First-principles data

Q: What does r²SCAN give for Ti4AlSiC2 (space group Pm) (at 10 GPa)?
A: The DOS within ~0.2 eV of EF is 0.368 states/eV per atom.

Q: What does SCAN give for an atomically thin sheet of SnHgSe₂ (remark: doubtful)?
A: The conduction band minimum below the vacuum level is 4.21 eV.

Task: estimate the PW91 result for an atomically thin sheet of germanium monoxide (GeO).
Answer: mean in-plane stiffness (2D Young's modulus) 68.58 N/m

Task: estimate the PBE result for Ni₂H (space group R3̄m) (spins ferromagnetic).
Answer: magnetic moment per atom 0.14 Bohr magnetons per atom

Q: What does PET-OMat-S+D3(BJ) (machine-learned potential) give for ordered In₀.₂Ga₀.₈As (space group I4̄)?
A: The bulk modulus B0 is 62 GPa.

Task: estimate the Stillinger-Weber (force field) result for Cd4HgS5 (space group Imm2) (+3% biaxial strain in the (001) plane) (remark: without LO-TO splitting).
Answer: maximum zone-center phonon frequency (no LO-TO splitting) 374 cm^-1

Task: estimate the r2SCAN+D3(BJ) result for tin tetrachloride (SnCl₄) (space group P2/c) (+2.4% biaxial strain in the (001) plane).
Answer: energy difference ΔE with respect to the unstrained lattice 1.296 meV/atom and average in-plane stress (σxx + σyy)/2 (tensile > 0) 0.472 GPa

Q: What does PET-OMAD-S+D3(BJ) (machine-learned potential) give for CaMg7Si4 (space group P-43m)?
A: The ΔHf is -0.19 eV/atom.

Task: estimate the HSE06 result for ordered Sn₀.₅Ge₀.₅Te (space group Pm) (remark: doubtful: the step to a band edge, which was taken from another method's bands, may not hold here).
Answer: calculated E_gap 0.53 eV

Q: What does HSE06@PBE give for BiSb₃Se₂Te₄ (space group Cm) (remark: doubtful: the step to a band edge, which was taken from another method's bands, may not hold here)?
A: The calculated E_gap is 0.00 eV.

Task: estimate the PBE result for ordered NaBiS₁.₅Se₀.₅ (space group Imm2) (-3.6% uniaxial strain along [010]).
Answer: energy difference ΔE with respect to the unstrained lattice 13.58 meV/atom and stress along the uniaxial loading direction (positive for tension) -5.036 GPa

Task: estimate the PBE result for Ca₂SiCO₆ (space group R32) (-1.2% biaxial strain in the (0001) plane).
Answer: perpendicular strain ε⊥ along the (0001) normal 1.399 %

Task: estimate the PBE0 result for berthierite (FeSb₂S₄) (space group Pnma) (remark: doubtful).
Answer: calculated direct band gap 2.633 eV

Q: What does r2SCAN+D3(BJ) give for lanthanum copper oxyselenide (LaCuOSe) (space group P4/nmm) (-0.8% biaxial strain in the (001) plane)?
A: The energy difference ΔE with respect to the unstrained lattice is 1.248 meV/atom and the average in-plane stress (σxx + σyy)/2 (tensile > 0) is -1.328 GPa.

Q: What does HSE06@PBE give for an atomically thin sheet of CdPb₅O₆ (+1% uniaxial strain in its plane, at right angles to a shortest lattice vector, other dimensions held)?
A: The conduction band minimum below the vacuum level is 2.10 eV.

Task: estimate the PBE result for Ta₂Nb₂CN₃ (space group Cm) (-1.5% uniaxial strain along [100]).
Answer: mean atomic volume 10.9 Å3/atom